Simulation summary

Within vdW-DF3-opt2, Cd2Al2Se3Te2 (#164) is found to have an energy of formation of -0.5 eV/atom.
NaKTl2Br4 (sodium potassium thallium bromide) (#65) was studied in MS1, where its energy of formation equals -1.3 eV/atom.
Within HSE06, RhCuAl2 (P63mc) is found to have an energy of formation of -0.7 eV/atom.
InGa2SbAs2 (#8) was studied in HSE06 (remark: doubtful: it includes the strain energy of another functional's geometry), where its energy of formation equals -0.3 eV/atom.
Within PBEsol, wurtzite-kesterite Ag2ZnSnS4 is found to have an energy of formation of -0.4 eV/atom.
Within BEEF-vdW, MnAl2S2Se2 (#1) is found to have an energy of formation of -0.9 eV/atom.
Within PBEsol, Ir4Ga3Al (P4/mmm) is found to have an energy of formation of -0.5 eV/atom.
WNi2 (Immm) was studied in rev-vdW-DF2 (remark: doubtful: it includes the strain energy of another functional's geometry), where its energy of formation equals -0.1 eV/atom.
Within PBEsol, Al2SSe2 (C2/m) is found to have an energy of formation of -0.9 eV/atom.
BaSr2Mg (P4/mmm) was studied in MACE-MPA-0 (machine-learned potential), where its energy of formation equals 0.0 eV/atom.
Within r2SCAN, SrCdO2 (R-3m) is found to have an energy of formation of -2.1 eV/atom.
Within PBEsol+D3, GeCdSn2SbAs3 (#8) (remark: doubtful: it includes the strain energy of another functional's geometry) is found to have an energy of formation of 0.1 eV/atom.
Within PET-OMat-S (machine-learned potential), Rb2AuCl (rubidium gold chloride) (#160) is found to have an energy of formation of -1.1 eV/atom.
Within optB88-vdW, LaMg2Cu2 (I4/mmm) is found to have an energy of formation of -0.2 eV/atom.
Within PBEsol, Ti6Al3CN2 (Cm) is found to have an energy of formation of -1.1 eV/atom.
FeRuSi8 (iron ruthenium silicide) (#65) was studied in HSE06, where its energy of formation equals -0.1 eV/atom.
Zr4CO (#10) was studied in WC, where its energy of formation equals -1.3 eV/atom.
Cd3HgSb4AsP3 (Cm) was studied in MACE-MPA-0 (machine-learned potential), where its energy of formation equals 0.1 eV/atom.
Within RPA@r2SCAN, ordered Ta0.5Nb0.5C (#160) (remark: doubtful: it includes the strain energy of another functional's geometry) is found to have an energy of formation of -0.6 eV/atom.
Within r2SCAN, YAl3C3 (yttrium aluminum carbide) (#194) is found to have an energy of formation of -0.5 eV/atom.
Within r2SCAN+D3(BJ)-ATM, the La-Ag-Zn-Ga compound LaAgZnGa2 (#119) is found to have an energy of formation of -0.5 eV/atom.
Within MS2, CsTaO3 (cesium tantalum oxide) (#65) (remark: doubtful: it includes the strain energy of another functional's geometry) is found to have an energy of formation of -2.6 eV/atom.
Within r2SCAN, the Sc-Ag compound Sc2Ag3 (#139) is found to have an energy of formation of -0.3 eV/atom.
Within PBEsol, Ag2CdGeS4 (#82) is found to have an energy of formation of -0.4 eV/atom.